Calculated properties

## quadruple perovskite PrCu₃Mn₄O₁₂ (Im-3, No. 204)
r²SCAN+U results
highest NQR line (O): 1.42 MHz

## RbTe₂O₆ (Fd-3m, No. 227)
r²SCAN results
highest NQR line (O): 2.81 MHz

## Ba₂RhNbO₆ (Fm-3m, No. 225)
r²SCAN results
highest NQR line (O): 1.51 MHz

## Fr2KYCl6 (Fm-3m)
r²SCAN+rVV10 results
highest NQR line (Cl): 2.27 MHz

## CaDyReH6 (F-43m)
r²SCAN results
highest NQR line (H): 0.047 MHz

## ordered Hg₀.₂₅Cd₀.₇₅S (P-43m, No. 215)
r²SCAN+rVV10 results
highest NQR line (S): 2.15 MHz

## RbLi₂SbI₆ (R-3, No. 148)
r²SCAN+rVV10 results
highest NQR line (I): 170 MHz

## TiRhPdAl (I-4m2, No. 119)
r²SCAN results
highest NQR line (Pd): 7.71 MHz
field gradient Vzz (Al): 0.20 ×10²¹ V/m²
field gradient's asymmetry (Al): 0.00
quadrupole coupling size (Al): 0.702 MHz
highest NQR line (Al): 0.211 MHz

## Rh₄BiSb₁₂ (Im-3, No. 204)
r²SCAN results
highest NQR line (Sb): 63.3 MHz

## Ag₂TaSbO₆ (Fm-3m, No. 225)
r²SCAN results
highest NQR line (O): 1.50 MHz

## LaW₄O₁₂ (Im-3m, No. 229)
r²SCAN+U results
highest NQR line (O): 0.505 MHz

## Rb2PbGeI6 (Fm-3m)
r²SCAN+rVV10 results
highest NQR line (I): 201 MHz

## SrY₂S₄ (Fd-3m, No. 227)
r²SCAN+rVV10 results
highest NQR line (S): 1.50 MHz

## Cs2TlPCl6 (Fm-3m)
r²SCAN+rVV10 results
highest NQR line (Cl): 15.6 MHz

## filled skutterudite YbFe₄Sb₁₂
r²SCAN results
highest NQR line (Sb): 67.8 MHz

## Ba₂MgMoO₆ (Fm-3m, No. 225)
r²SCAN results
highest NQR line (O): 0.245 MHz

## Ra₂GdUO₆ (Fm-3m, No. 225)
r²SCAN+U results
highest NQR line (O): 0.266 MHz

## Li₂SeBr₆ (P-31m, No. 162)
r²SCAN+rVV10 results
highest NQR line (Br): 173 MHz

## Cs2TlAsBr6 (Fm-3m)
r²SCAN+rVV10 results
highest NQR line (Br): 120 MHz

## Ra₂ScNbO₆ (Fm-3m, No. 225)
r²SCAN results
highest NQR line (O): 0.196 MHz

## Ra₂InNbO₆ (Fm-3m, No. 225)
r²SCAN results
highest NQR line (O): 0.799 MHz

## Rb2TlRhBr6 (Fm-3m)
r²SCAN+rVV10 results
highest NQR line (Br): 149 MHz

## Ra2CeIrO6 (Fm-3m)
r²SCAN results
highest NQR line (O): 1.26 MHz

## Ba₂NpRuO₆ (Fm-3m, No. 225)
r²SCAN+U results
highest NQR line (O): 0.868 MHz